| Compound | Space group | Method | m_pol (holes) [m_e] |
|---|---|---|---|
| ordered Ba0.2Ca0.8Se | C2/m | r²SCAN+rVV10 and r²SCAN | 1.1 |